Simulation summary

| formula | case | theory | remark | shift on doping of the fourth-lowest level into which the valence band edge splits (minority spin) [eV] | spectral weight of the fourth-lowest level into which the valence band edge splits (minority spin) [%] |
|---|---|---|---|---|---|
| heavily N-doped 4H-SiC (P6_3mc) with 6.25% substitution on the Si sublattice (3.0×10²¹ cm⁻³) | periodic array of neutral dopants, site beside 4 C (quasi-cubic), at the undoped r2SCAN lattice, site symmetry m, no spin-orbit coupling | TASK on r2SCAN geometries | not checked against measurements; another form is close in energy, and other methods may prefer it; the valence band edge is ill-defined | 1.457 | 17 |